{"formula": "low-density amorphous structure of InGaZnO4 at 4.75 grams per cubic centimetre", "case": "In atom (bonded to 5 O; 3.66 Å from the defect) at an O vacancy holding one H (charge -1; as H on metal; the missing O was bonded to 2 In and 1 Ga; nearest metals Ga at 1.7 Å, In at 2.6 Å, Ga at 3.2 Å, Zn at 3.3 Å and In at 3.5 Å)", "xc": "DFT (r2SCAN)", "remark": "not checked against measurements; a learned potential made the glass; it may ionize in a larger cell; metals trap two of the electrons, and in HSE06 such forms are almost never as stable as charge +1; without the cell's charged background, about 0.2 eV higher per unit of positive charge; with the core hole its sign may differ", "initial-state In 1s core-level shift (CLS) from the mean In binding energy in the defect-free film [eV]": -0.18, "initial-state In 1s core-level shift (CLS) from the same atom's binding energy in the pristine structure [eV]": -0.03}